PBE0-D3(BJ)/SMD//B3LYP-D4 with no outer waters predicts that the reaction of [Si(OH)₄] with C₄H₆O₆ in water to give [Si(C₄H₅O₆)(OH)₃] and H₂O (ligand, in any protonation state: L-tartrate) (remark: not checked against measurements, and ωB97M-V/SMD's mean absolute error on binding constants is 8.1 log units) has a log_10 K (25 °C) of -2.4.
ωB97M-V/SMD//B3LYP-D4 with no outer waters and a literature proton hydration energy predicts that the aqueous equilibrium [NbO(OH)3(H2O)2] + Cl⁻ + H⁺ ⇌ [NbOCl(OH)2(H2O)2] + H2O (remark: not checked against measurements, and ωB97M-V/SMD's mean absolute error on binding constants is 8.1 log units) has a log_10 K (25 °C) of 6.7 and a Δ_rG⦵(25 °C) of -38.3 kJ mol⁻¹.
r2SCAN-D4/SMD//B3LYP-D4 with 12 explicit outer waters predicts that the reaction of [NbO(OH)₃(H₂O)₂] with HF in water to give [NbOF(OH)₂(H₂O)₂] and H₂O (remark: not checked against measurements, and ωB97M-V/SMD's mean absolute error on binding constants is 1.8 log units) has a log_10 K (25 °C) of 6.3.
PBE0-D3(BJ)/SMD//B3LYP-D4 with no outer waters predicts that the aqueous equilibrium [TaO(OH)3(H2O)2] + C2H4O2 ⇌ [Ta(C2H3O2)(OH)4(H2O)] + H2O (ligand, in any protonation state: acetate) (remark: not checked against measurements, and ωB97M-V/SMD's mean absolute error on binding constants is 8.1 log units) has a log_10 K (25 °C) of 5.1.
ωB97M-V/SMD//B3LYP-D4 with no outer waters gives the substitution step from [TeO(OH)₅]⁻ to [TeOF(OH)₄]⁻ in water (HF consumed, H₂O released) (remark: not checked against measurements, and ωB97M-V/SMD's mean absolute error on binding constants is 8.1 log units) a log_10 K (25 °C) of 7.3 and a Δ_rG⦵(25 °C) of -41.8 kJ mol⁻¹.
r2SCAN-D4/SMD//B3LYP-D4 with 12 explicit outer waters predicts that the aqueous equilibrium [TiOCl3(OH)]²⁻ + Cl⁻ + H⁺ ⇌ [TiOCl4(H2O)]²⁻ (remark: not checked against measurements, and ωB97M-V/SMD's mean absolute error on binding constants is 1.8 log units) has a log_10 K (25 °C) of -1.6.
ωB97M-V/SMD//B3LYP-D4 with no outer waters predicts that the reaction of [WO₂(C₂H₄O₂)(OH)₂(H₂O)] with C₂H₄O₂ in water to give [WO₂(C₂H₄O₂)₂(OH)₂] and H₂O (ligand, in any protonation state: acetate) (remark: not checked against measurements, and ωB97M-V/SMD's mean absolute error on binding constants is 8.1 log units) has a log_10 K (25 °C) of -2.0 and a Δ_rG⦵(25 °C) of 11.3 kJ mol⁻¹.
r2SCAN-D4/SMD//B3LYP-D4 with no outer waters and a literature proton hydration energy gives the aqueous equilibrium [SbCl(OH)2] + Cl⁻ + H⁺ ⇌ [SbCl2(OH)(H2O)] (remark: not checked against measurements, and ωB97M-V/SMD's mean absolute error on binding constants is 8.1 log units) a log_10 K (25 °C) of 7.8.
ωB97M-V/SMD//B3LYP-D4 with no outer waters gives the reaction of [Ge(C₂H₃O₂)(OH)₃(H₂O)] with C₂H₄O₂ in water to give [Ge(C₂H₃O₂)(C₂H₄O₂)(OH)₃] and H₂O (ligand, in any protonation state: acetate) (remark: not checked against measurements, and ωB97M-V/SMD's mean absolute error on binding constants is 8.1 log units) a log_10 K (25 °C) of -0.1 and a Δ_rG⦵(25 °C) of 0.6 kJ mol⁻¹.
ωB97M-V/SMD//B3LYP-D4 with 12 explicit outer waters plus a DLPNO-CCSD(T) correction found without them predicts that the aqueous equilibrium [Si(C2H3O2)(OH)4]⁻ + C2H4O2 ⇌ [Si(C2H3O2)2(OH)3]⁻ + H2O (ligand, in any protonation state: acetate) (remark: not checked against measurements, and ωB97M-V/SMD's mean absolute error on binding constants is 1.8 log units) has a log_10 K (25 °C) of 2.0.
r2SCAN-D4/SMD//B3LYP-D4 with 12 explicit outer waters gives the substitution step from [MoO₃(OH)]⁻ to [MoO₃(C₂H₄NO₂)]⁻ in water (C₂H₅NO₂ consumed, H₂O released) (ligand, in any protonation state: acetohydroxamate) (remark: not checked against measurements, and ωB97M-V/SMD's mean absolute error on binding constants is 1.8 log units) a log_10 K (25 °C) of 2.5.
DLPNO-CCSD(T)/CBS//B3LYP-D4 plus ωB97M-V/SMD solvation with no outer waters and a literature proton hydration energy predicts that the H⁺-consuming reaction of aqueous [NbO(OH)₄(H₂O)]⁻ with Cl⁻ yielding [NbOCl(OH)₃(H₂O)]⁻ + H₂O (remark: not checked against measurements, and ωB97M-V/SMD's mean absolute error on binding constants is 8.1 log units) has a log_10 K (25 °C) of 13.3.
r2SCAN-D4/SMD//B3LYP-D4 with no outer waters predicts that the formation of [TiO(NH₃)(H₂O)₄]²⁺ from [TiO(H₂O)₅]²⁺ and NH₃ in aqueous solution with release of H₂O (remark: not checked against measurements, and ωB97M-V/SMD's mean absolute error on binding constants is 8.1 log units) has a log_10 K (25 °C) of 5.4.
ωB97M-V/SMD//B3LYP-D4 with 12 explicit outer waters plus a DLPNO-CCSD(T) correction found without them gives the ligand exchange [WO₂(OH)₂(H₂O)₂] + C₂H₅NO₂ → [WO₂(C₂H₄NO₂)(OH)(H₂O)] + 2 H₂O in water (ligand, in any protonation state: acetohydroxamate) (remark: not checked against measurements, and ωB97M-V/SMD's mean absolute error on binding constants is 1.8 log units) a log_10 K (25 °C) of 7.4.
ωB97M-V/C-PCM//B3LYP-D4 with no outer waters predicts that Ge(OH)₄ + C₂H₄O₂ = Ge(C₂H₃O₂)(OH)₃(H₂O) (aqueous) (ligand, in any protonation state: acetate) (remark: not checked against measurements, and ωB97M-V/SMD's mean absolute error on binding constants is 8.1 log units) has a log_10 K (25 °C) of -5.1.
LC-ωPBE-D3(BJ)/SMD//B3LYP-D4 with no outer waters gives the reaction of [WO₂(OH)₂(H₂O)₂] with H₂O₂ in water to give [WO(O₂)(OH)₂(H₂O)₂] and H₂O (ligand, in any protonation state: peroxide) (remark: not checked against measurements, and ωB97M-V/SMD's mean absolute error on binding constants is 8.1 log units) a log_10 K (25 °C) of 2.0.